Calculated properties

Task: estimate the PBE result for a 2D sheet of Al2InGaSe4.
Answer: mixing energy relative to isostructural In3GaSe4 and Al3GaSe4 sheets -8.864 meV per atom